Within DFT (r2SCAN), SiO$_2$(amorphous)/HfO$_2$(largely crystalline) with a layer of 50% La–50% U mixed oxide (remark: a learned potential made the glass) is found to have a ΔV$_{th}$ of -0.339 V, a thickness gain of 3.497 Å and a per-cation energy referenced to the corresponding crystalline oxide of -0.248 eV.